Simulation summary

[r²SCAN with HSE06 band edges] titanium hydride in contact with 4H-SiC (0001) (remark: this method failed its lab check): n-type SBH = 0.60 eV, p-type SBH = 2.53 eV
[r²SCAN with HSE06 band edges] TaCr2 on α-Ga2O3(0001) (remark: this method failed its lab check): n-type SBH = 0.30 eV, p-type SBH = 4.33 eV
[r²SCAN with HSE06 band edges] amorphous hafnium silicate–Ga3V interface (remark: a learned potential made the glass; doubtful): p-type SBH = 4.639 eV
[r²SCAN+rVV10 with HSE06 band edges] F-43m InAs(110) on I-42d CuGaSe2(101): valence band offset of InAs with respect to CuGaSe2 = 0.25 eV, conduction band offset of InAs with respect to CuGaSe2 = -0.82 eV